Simulation summary

## a-InGaZnO$_4$ at a low density of 5.24 g/cm³, H atom (neighbours Zn at 1.83 Å (which has 4 O), In at 1.90 Å (5 O); nearest O at 2.44 and 2.60 Å) at interstitial H (charge -1; as H on metal; nearest metals Zn at 1.8 Å, In at 1.9 Å, Zn at 2.7 Å, Ga at 2.7 Å and In at 2.8 Å)
r2SCAN results
remark: such values missed their lab check, which had only other elements; a learned potential made the glass; usually not the lowest form at this charge; includes a lasting rearrangement of the glass; the sign means little, as η is near 1
²H quadrupolar coupling constant (C_Q): -0.028 MHz
electric-field-gradient (EFG) asymmetry η: 0.97

## a-InGaO (In:Ga = 2:1), H atom (neighbours Ga at 1.93 Å (which has 4 O), In at 2.00 Å (5 O), In at 2.23 Å (3 O); nearest O at 2.45 and 2.52 Å) at an O vacancy holding one H (charge -1; as H on metal; the missing O was bonded to 3 In and 1 Ga; nearest metals In at 1.7 Å, Ga at 2.2 Å, In at 2.2 Å, Ga at 2.5 Å and Ga at 3.5 Å)
r2SCAN results
remark: such values missed their lab check, which had only other elements; a learned potential made the glass; metals trap two of the electrons, and in HSE06 such forms are almost never as stable as charge +1
²H quadrupolar coupling constant (C_Q): 0.031 MHz
electric-field-gradient (EFG) asymmetry η: 0.79

## amorphous mixed oxide of indium, gallium and zinc in the atomic proportions 2:1:1, H atom (neighbours In at 1.82 Å (which has 5 O), In at 2.07 Å (4 O); nearest O at 2.61 and 2.68 Å) at an O vacancy holding one H (charge -1; as H on metal; the missing O was bonded to 3 In and 1 Ga; nearest metals In at 1.8 Å, In at 2.4 Å, Ga at 2.6 Å, In at 3.5 Å and In at 3.6 Å)
HSE06 on r²SCAN geometries results
remark: such values missed their lab check, which had only other elements; a learned potential made the glass; it may ionize in a larger cell; metals trap two of the electrons, and in HSE06 such forms are almost never as stable as charge +1; includes a lasting rearrangement of the glass
²H quadrupolar coupling constant (C_Q): 0.043 MHz
electric-field-gradient (EFG) asymmetry η: 0.57

## amorphous mixed oxide of indium, gallium and zinc in the atomic proportions 1:1:2, H atom (of a hydroxyl; nearest O at 0.968 and 2.60 Å; its O has Ga at 1.91 Å (which has 4 O), Zn at 2.00 Å (4 O)) at interstitial H (charge +1; as a hydroxyl; nearest metals Ga at 2.4 Å, Zn at 2.5 Å, Ga at 3.2 Å, In at 3.3 Å and In at 3.6 Å)
r2SCAN results
remark: such values missed their lab check, which had only other elements; a learned potential made the glass
²H quadrupolar coupling constant (C_Q): 0.296 MHz
electric-field-gradient (EFG) asymmetry η: 0.06

## amorphous mixed oxide of indium, gallium and zinc in the atomic proportions 3:1:2, H atom (of a hydroxyl; nearest O at 0.972 and 2.23 Å; its O has In at 2.17 Å (which has 5 O), In at 2.29 Å (5 O), In at 2.38 Å (5 O)) at an O vacancy holding two H (charge +2; as one H on metal and a hydroxyl; the missing O was bonded to 4 In; nearest metals In at 2.0 Å, In at 2.2 Å, In at 2.3 Å, In at 2.5 Å and Ga at 3.5 Å)
HSE06 on r²SCAN geometries results
remark: such values missed their lab check, which had only other elements; a learned potential made the glass; includes a lasting rearrangement of the glass
²H quadrupolar coupling constant (C_Q): 0.282 MHz
electric-field-gradient (EFG) asymmetry η: 0.04

## amorphous mixed oxide of indium, gallium and zinc in the atomic proportions 1:3:2, H atom (of a hydroxyl; nearest O at 0.971 and 2.54 Å; its O has Ga at 1.99 Å (which has 5 O), Ga at 2.02 Å (4 O), In at 2.43 Å (5 O)) at an O vacancy holding two H (charge +2; as one H on metal and a hydroxyl; the missing O was bonded to 2 In, 1 Ga and 1 Zn; nearest metals Ga at 1.7 Å, In at 2.2 Å, Zn at 2.6 Å, In at 2.7 Å and Ga at 3.7 Å)
HSE06 on r²SCAN geometries results
remark: such values missed their lab check, which had only other elements; a learned potential made the glass
²H quadrupolar coupling constant (C_Q): 0.286 MHz
electric-field-gradient (EFG) asymmetry η: 0.02

## amorphous mixed oxide of indium, gallium and zinc in the atomic proportions 2:1:3, H atom (of a hydroxyl; nearest O at 1.051 and 1.40 Å; its O has In at 2.17 Å (which has 6 O), In at 2.28 Å (6 O), In at 2.46 Å (4 O)) at interstitial H (charge -1; as a hydroxyl; nearest metals Zn at 2.4 Å, Zn at 2.5 Å, In at 2.6 Å, In at 2.6 Å and In at 2.7 Å)
LAK on r²SCAN geometries results
remark: such values missed their lab check, which had only other elements; a learned potential made the glass; metals trap two of the electrons, and in HSE06 such forms are almost never as stable as charge +1; includes a lasting rearrangement of the glass
²H quadrupolar coupling constant (C_Q): 0.097 MHz
electric-field-gradient (EFG) asymmetry η: 0.07

## amorphous In-Zn oxide (In:Zn = 5:1), H atom (neighbours Zn at 1.85 Å (which has 3 O), In at 1.87 Å (5 O); nearest O at 2.60 and 2.68 Å; H at 2.28 Å) at an O vacancy holding two H (charge 0; as two H on metals; the missing O was bonded to 4 In and 1 Zn; nearest metals Zn at 1.7 Å, In at 2.4 Å, In at 2.6 Å, In at 2.7 Å and In at 2.7 Å)
LAK on r²SCAN geometries results
remark: such values missed their lab check, which had only other elements; a learned potential made the glass
²H quadrupolar coupling constant (C_Q): 0.039 MHz
electric-field-gradient (EFG) asymmetry η: 0.60

## amorphous mixed oxide of indium, gallium and zinc in the atomic proportions 10:1:1, H atom (neighbours In at 1.78 Å (which has 5 O), In at 1.98 Å (5 O); nearest O at 2.61 and 2.65 Å) at interstitial H (charge -1; as H on metal; nearest metals In at 1.8 Å, In at 2.0 Å, Ga at 3.2 Å, In at 3.3 Å and Zn at 3.5 Å)
r2SCAN results
remark: such values missed their lab check, which had only other elements; a learned potential made the glass; usually not the lowest form at this charge
²H quadrupolar coupling constant (C_Q): 0.070 MHz
electric-field-gradient (EFG) asymmetry η: 0.19

## amorphous Ga-Zn oxide (Ga:Zn = 5:1), H atom (neighbours Zn at 1.68 Å (which has 3 O), Ga at 1.72 Å (4 O); nearest O at 2.44 and 2.45 Å) at interstitial H (charge -1; as H on metal; nearest metals Zn at 1.7 Å, Ga at 1.7 Å, Zn at 3.1 Å, Ga at 3.2 Å and Zn at 3.2 Å)
LAK on r²SCAN geometries results
remark: such values missed their lab check, which had only other elements; a learned potential made the glass; usually not the lowest form at this charge; includes a lasting rearrangement of the glass
²H quadrupolar coupling constant (C_Q): 0.080 MHz
electric-field-gradient (EFG) asymmetry η: 0.18

## amorphous mixed oxide of indium, gallium and zinc in the atomic proportions 4:1:1, H atom (neighbours In at 1.83 Å (which has 5 O), In at 2.01 Å (5 O); nearest O at 2.30 and 2.54 Å) at interstitial H (charge -1; as H on metal; nearest metals In at 1.8 Å, In at 2.0 Å, In at 2.9 Å, In at 3.0 Å and Ga at 3.0 Å)
HSE06 on r²SCAN geometries results
remark: such values missed their lab check, which had only other elements; a learned potential made the glass; usually not the lowest form at this charge
²H quadrupolar coupling constant (C_Q): 0.043 MHz
electric-field-gradient (EFG) asymmetry η: 0.51

## a-InZnO (In:Zn = 1:3), H atom (neighbours Zn at 1.69 Å (which has 3 O), In at 1.87 Å (4 O); nearest O at 2.66 and 2.79 Å) at an O vacancy holding one H (charge +1; as H on metal; the missing O was bonded to 2 In and 2 Zn; nearest metals Zn at 1.8 Å, In at 2.2 Å, In at 2.4 Å, Zn at 2.6 Å and Zn at 3.0 Å)
r2SCAN results
remark: such values missed their lab check, which had only other elements; a learned potential made the glass
²H quadrupolar coupling constant (C_Q): 0.068 MHz
electric-field-gradient (EFG) asymmetry η: 0.28

## a-InZnO (In:Zn = 1:5), H atom (neighbours In at 1.80 Å (which has 4 O), In at 1.90 Å (5 O); nearest O at 2.52 and 2.71 Å) at an O vacancy holding two H (charge 0; as two H on metals; the missing O was bonded to 3 In; nearest metals In at 2.0 Å, In at 2.3 Å, In at 2.8 Å, Zn at 3.5 Å and Zn at 3.6 Å)
r2SCAN results
remark: such values missed their lab check, which had only other elements; a learned potential made the glass
²H quadrupolar coupling constant (C_Q): 0.085 MHz
electric-field-gradient (EFG) asymmetry η: 0.05

## amorphous mixed oxide of indium, gallium and zinc in the atomic proportions 1:2:1, H atom (of a hydroxyl; nearest O at 1.008 and 1.55 Å; its O has Ga at 1.95 Å (which has 3 O), In at 2.14 Å (6 O)) at interstitial H (charge -1; as a hydroxyl; nearest metals Ga at 2.4 Å, In at 2.5 Å, Ga at 2.8 Å, Ga at 2.9 Å and In at 3.0 Å)
HSE06 on r²SCAN geometries results
remark: such values missed their lab check, which had only other elements; a learned potential made the glass; it may ionize in a larger cell; metals trap two of the electrons, and in HSE06 such forms are almost never as stable as charge +1; includes a lasting rearrangement of the glass
²H quadrupolar coupling constant (C_Q): 0.177 MHz
electric-field-gradient (EFG) asymmetry η: 0.08

## a-InGaO (In:Ga = 1:1), H atom (neighbours Ga at 1.58 Å (which has 3 O), In at 2.02 Å (5 O); nearest O at 2.51 and 2.64 Å) at an O vacancy holding one H (charge -1; as H on metal; the missing O was bonded to 3 In and 1 Ga; nearest metals In at 2.0 Å, Ga at 2.1 Å, In at 2.2 Å, In at 2.4 Å and Ga at 3.2 Å)
r2SCAN results
remark: such values missed their lab check, which had only other elements; a learned potential made the glass; it may ionize in a larger cell; metals trap two of the electrons, and in HSE06 such forms are almost never as stable as charge +1
²H quadrupolar coupling constant (C_Q): 0.093 MHz
electric-field-gradient (EFG) asymmetry η: 0.05

## amorphous mixed oxide of indium, gallium and zinc in the atomic proportions 3:1:1, H atom (neighbours Ga at 1.67 Å (which has 4 O), In at 2.03 Å (5 O); nearest O at 2.50 and 2.64 Å) at an O vacancy holding two H (charge +2; as one H on metal and a hydroxyl; the missing O was bonded to 3 In and 1 Ga; nearest metals Ga at 1.7 Å, In at 2.3 Å, In at 2.6 Å, In at 2.9 Å and In at 3.3 Å)
HSE06 on r²SCAN geometries results
remark: such values missed their lab check, which had only other elements; a learned potential made the glass
²H quadrupolar coupling constant (C_Q): 0.060 MHz
electric-field-gradient (EFG) asymmetry η: 0.31

## amorphous mixed oxide of indium, gallium and zinc in the atomic proportions 1:3:6, H atom (of a hydroxyl; nearest O at 0.969 and 2.54 Å; its O has Ga at 1.99 Å (which has 4 O), Zn at 2.03 Å (4 O), Zn at 2.15 Å (4 O)) at interstitial H (charge +1; as a hydroxyl; nearest metals Ga at 2.4 Å, Zn at 2.4 Å, Zn at 2.6 Å, Ga at 3.2 Å and Zn at 3.4 Å)
r2SCAN results
remark: such values missed their lab check, which had only other elements; a learned potential made the glass
²H quadrupolar coupling constant (C_Q): 0.294 MHz
electric-field-gradient (EFG) asymmetry η: 0.03

## amorphous Ga$_2$O$_3$, H atom (neighbours Ga at 1.61 Å (which has 3 O), Ga at 1.77 Å (5 O); nearest O at 2.33 and 2.56 Å) at an O vacancy holding one H (charge +1; as H on metal; the missing O was bonded to 3 Ga; nearest metals Ga at 1.7 Å, Ga at 1.9 Å, Ga at 2.1 Å, Ga at 3.3 Å and Ga at 3.4 Å)
r2SCAN results
remark: such values missed their lab check, which had only other elements; a learned potential made the glass
²H quadrupolar coupling constant (C_Q): 0.083 MHz
electric-field-gradient (EFG) asymmetry η: 0.42

## amorphous In-Ga-Zn oxide (In:Ga:Zn = 1:1:4), H atom (neighbours Zn at 1.64 Å (which has 3 O), Zn at 1.78 Å (4 O); nearest O at 2.49 and 2.57 Å) at interstitial H (charge -1; as H on metal; nearest metals Zn at 1.6 Å, Zn at 1.8 Å, In at 2.9 Å, Zn at 3.0 Å and In at 3.3 Å)
r2SCAN results
remark: such values missed their lab check, which had only other elements; a learned potential made the glass; usually not the lowest form at this charge
²H quadrupolar coupling constant (C_Q): 0.061 MHz
electric-field-gradient (EFG) asymmetry η: 0.38

## amorphous In-Ga-Zn oxide (In:Ga:Zn = 5:1:3), H atom (neighbours In at 1.79 Å (which has 5 O), In at 2.38 Å (5 O); nearest O at 2.79 and 2.96 Å) at an O vacancy holding two H (charge 0; as two H on metals; the missing O was bonded to 3 In and 1 Zn; nearest metals In at 2.0 Å, In at 2.5 Å, Zn at 2.5 Å, In at 2.7 Å and In at 2.8 Å)
r2SCAN results
remark: such values missed their lab check, which had only other elements; a learned potential made the glass; includes a lasting rearrangement of the glass
²H quadrupolar coupling constant (C_Q): 0.055 MHz
electric-field-gradient (EFG) asymmetry η: 0.12

## a-InZnO (In:Zn = 2:1), H atom (of a hydroxyl; nearest O at 0.991 and 1.71 Å; its O has In at 2.13 Å (which has 6 O), In at 2.22 Å (6 O)) at interstitial H (charge -1; as a hydroxyl; nearest metals In at 2.6 Å, Zn at 2.7 Å, In at 2.7 Å, In at 2.7 Å and Zn at 2.8 Å)
r2SCAN results
remark: such values missed their lab check, which had only other elements; a learned potential made the glass; it may ionize in a larger cell; metals trap two of the electrons, and in HSE06 such forms are almost never as stable as charge +1
²H quadrupolar coupling constant (C_Q): 0.214 MHz
electric-field-gradient (EFG) asymmetry η: 0.01

## amorphous In-Ga-Zn oxide (In:Ga:Zn = 2:3:1), H atom (neighbours Zn at 1.62 Å (which has 3 O), Ga at 1.87 Å (5 O); nearest O at 2.42 and 2.45 Å) at interstitial H (charge -1; as H on metal; nearest metals Zn at 1.6 Å, Ga at 1.9 Å, Zn at 2.3 Å, Ga at 2.8 Å and Ga at 3.0 Å)
r2SCAN results
remark: such values missed their lab check, which had only other elements; a learned potential made the glass; usually not the lowest form at this charge
²H quadrupolar coupling constant (C_Q): 0.051 MHz
electric-field-gradient (EFG) asymmetry η: 0.60

## amorphous mixed oxide of indium, gallium and zinc in the atomic proportions 2:1:2, H atom (of a hydroxyl; nearest O at 0.983 and 1.79 Å; its O has Zn at 1.97 Å (which has 5 O), In at 2.25 Å (6 O)) at interstitial H (charge +1; as a hydroxyl; nearest metals Ga at 2.3 Å, Zn at 2.5 Å, In at 2.5 Å, Ga at 2.6 Å and Zn at 2.9 Å)
LAK on r²SCAN geometries results
remark: such values missed their lab check, which had only other elements; a learned potential made the glass
²H quadrupolar coupling constant (C_Q): 0.235 MHz
electric-field-gradient (EFG) asymmetry η: 0.07